First-principles data

* rhombohedral SiGe [R3m, no. 160]: PET-MAD-S 1.6 (machine-learned potential) volume 21 Å³ per atom